Compound	Case	Method	Remark	Result
a-In–Ga–Zn–O with cation ratio In:Ga:Zn = 1:1:2	Zn atom (bonded to 5 O; to 4 O without the defect; 2.65 Å from the defect) at interstitial H (charge +1; as a hydroxyl; nearest metals Zn at 2.5 Å, Zn at 2.6 Å, In at 2.7 Å, In at 2.8 Å and Ga at 2.9 Å)	DFT (r2SCAN)	not checked against measurements; a learned potential made the glass; includes a lasting rearrangement of the glass; without the cell's charged background, about 0.2 eV higher per unit of positive charge; with the core hole its sign may differ	initial-state contribution to the Zn 1s binding energy shift from the average over Zn atoms in the defect-free film 0.01 eV; defect-induced initial-state shift in the Zn 1s binding energy of the same atom 0.00 eV
V_O with added N near the a-Al2O3/a-In3GaZn2O8 interface	0.4 Å into the a-In3GaZn2O8 from interface 1	hybrid DFT (HSE06)	one site in one model	total spin magnetisation in charge state -1 0.00 μ_B; shortest bond length of the N atom, to Ga, charge state -1 1.896 angstrom; IAO partial charge on N (charge state -1) -1.24 e